adsorbed AlH2(CH3) on Al/Co-terminated CoAl(110) was studied in detailed balance with unit sticking on rev-vdW-DF2 (remark: this method missed its lab check on binding energies), where its log10 of the desorption rate constant in s⁻¹ at 200 °C equals -22.4, its log10 of the desorption rate constant in s⁻¹ at 300 °C equals -15.7 and its log10 of the desorption rate constant in s⁻¹ at 400 °C equals -11.1.

SiI3CH3 on Si-terminated HfSi(210) (b < c < a setting) was studied in detailed balance with unit sticking on rev-vdW-DF2 (remark: this method missed its lab check on binding energies; an adsorbate has partly split; some starts fell apart, so it may be short-lived), where its log10 of the desorption rate constant in s⁻¹ at 200 °C equals -7.8, its log10 of the desorption rate constant in s⁻¹ at 300 °C equals -3.5 and its log10 of the desorption rate constant in s⁻¹ at 400 °C equals -0.5.

CH3NHCH2CH2N(CH3)CH3 adsorbate on CoSi2(111), Si-terminated was studied in detailed balance with unit sticking on optB88-vdW//rev-vdW-DF2 (remark: the same calculation in rev-vdW-DF2 missed its lab check on binding energies), where its log10 of the desorption rate constant in s⁻¹ at 200 °C equals 2.0, its log10 of the desorption rate constant in s⁻¹ at 300 °C equals 5.0 and its log10 of the desorption rate constant in s⁻¹ at 400 °C equals 7.1.

CH3CH2CH3 on Si-terminated TiSi(210) (b < c < a setting) was studied in detailed balance with unit sticking on rev-vdW-DF2 (remark: this method missed its lab check on binding energies), where its log10 of the desorption rate constant in s⁻¹ at 200 °C equals 11.3, its log10 of the desorption rate constant in s⁻¹ at 300 °C equals 12.0 and its log10 of the desorption rate constant in s⁻¹ at 400 °C equals 12.4.

Within detailed balance with unit sticking on optB88-vdW//rev-vdW-DF2, RuCl4 adsorbed on Al-terminated RuAl(100) (remark: the same calculation in rev-vdW-DF2 missed its lab check on binding energies) is found to have a log10 of the desorption rate constant in s⁻¹ at 200 °C of -55.0, a log10 of the desorption rate constant in s⁻¹ at 300 °C of -42.3 and a log10 of the desorption rate constant in s⁻¹ at 400 °C of -33.4.

adsorbed PF3 on Ru(0001) was studied in detailed balance with unit sticking on rev-vdW-DF2 (remark: this method missed its lab check on binding energies), where its log10 of the desorption rate constant in s⁻¹ at 200 °C equals -1.8, its log10 of the desorption rate constant in s⁻¹ at 300 °C equals 1.3 and its log10 of the desorption rate constant in s⁻¹ at 400 °C equals 3.5.

Within detailed balance with unit sticking on r2SCAN+rVV10//rev-vdW-DF2, adsorbed H2O on Mo(321) (remark: the same calculation in rev-vdW-DF2 missed its lab check on binding energies) is found to have a log10 of the desorption rate constant in s⁻¹ at 200 °C of 5.4, a log10 of the desorption rate constant in s⁻¹ at 300 °C of 7.1 and a log10 of the desorption rate constant in s⁻¹ at 400 °C of 8.2.

Within detailed balance with unit sticking on r2SCAN+rVV10//rev-vdW-DF2, adsorbed SiF3N(CH3)2 on Co/Si-terminated CoSi(100) (remark: the same calculation in rev-vdW-DF2 missed its lab check on binding energies; the slab's lower magnetic state isn't used) is found to have a log10 of the desorption rate constant in s⁻¹ at 200 °C of 7.4, a log10 of the desorption rate constant in s⁻¹ at 300 °C of 9.3 and a log10 of the desorption rate constant in s⁻¹ at 400 °C of 10.5.